DFT results

[DFT-r2SCAN] Li5Tl2 (R-3m): mean Bader charge (Li) = 0.85 e, mean Bader charge (Tl) = -2.12 e
[DFT-r2SCAN] MgTi4GaN2 (P-6m2): mean Bader charge (Ti) = 0.92 e, mean Bader charge (Ga) = -1.00 e, mean Bader charge (N) = -1.94 e
[DFT-r2SCAN] Ca8La (I4/mmm): mean Bader charge (Ca) = 0.51 e, mean Bader charge (La) = -3.75 e
[DFT-r2SCAN] ordered Hf0.75Zr0.25Pd3 (P4/mmm): mean Bader charge (Hf) = 1.85 e, mean Bader charge (Zr) = 1.81 e, mean Bader charge (Pd) = -0.61 e
[r2SCAN+rVV10] C10H16Cl2Si2 (P2_1/c): mean Bader charge (Si) = 2.94 e, mean Bader charge (C) = -0.49 e, mean Bader charge (H) = 0.04 e, mean Bader charge (Cl) = -0.80 e
[r2SCAN+rVV10] YScSe3 (Imm2): mean Bader charge (Y) = 1.94 e, mean Bader charge (Sc) = 1.82 e, mean Bader charge (Se) = -1.25 e
[r2SCAN+rVV10] C4H8N2O2 (Pbca): mean Bader charge (C) = 0.94 e, mean Bader charge (H) = 0.18 e, mean Bader charge (O) = -1.26 e, mean Bader charge (N) = -1.33 e
[DFT-r2SCAN] EuYPd2 (Amm2): mean Bader charge (Eu) = 1.24 e, mean Bader charge (Y) = 1.66 e, mean Bader charge (Pd) = -1.45 e
[DFT-r2SCAN] EuAcAl3O7 (P21): mean Bader charge (Eu) = 1.63 e, mean Bader charge (Al) = 2.55 e, mean Bader charge (Ac) = 2.33 e, mean Bader charge (O) = -1.66 e
[DFT-r2SCAN] Ir2CuB2 (I4/mmm): mean Bader charge (Ir) = -0.53 e, mean Bader charge (Cu) = 0.15 e, mean Bader charge (B) = 0.46 e
[DFT-r2SCAN] ordered Cd0.2Zn0.8Se (P3m1): mean Bader charge (Cd) = 0.80 e, mean Bader charge (Zn) = 0.84 e, mean Bader charge (Se) = -0.83 e
[DFT-r2SCAN] TbPdIn (P-62m): mean Bader charge (Tb) = 1.55 e, mean Bader charge (Pd) = -1.34 e, mean Bader charge (In) = -0.21 e
[r2SCAN+rVV10] La2Pd2Te (P4/mbm): mean Bader charge (La) = 1.48 e, mean Bader charge (Pd) = -1.03 e, mean Bader charge (Te) = -0.90 e
[r2SCAN+rVV10] Sc6SnTe5 (C2/m): mean Bader charge (Sc) = 1.52 e, mean Bader charge (Sn) = -1.90 e, mean Bader charge (Te) = -1.45 e
[r2SCAN+U+rVV10] Tl3Mn2Cl7 (I4/mmm): mean Bader charge (Tl) = 0.79 e, mean Bader charge (Mn) = 1.46 e, mean Bader charge (Cl) = -0.75 e
[r2SCAN+rVV10] RbKAgAs (Ama2): mean Bader charge (Rb) = 0.71 e, mean Bader charge (K) = 0.75 e, mean Bader charge (Ag) = -0.25 e, mean Bader charge (As) = -1.21 e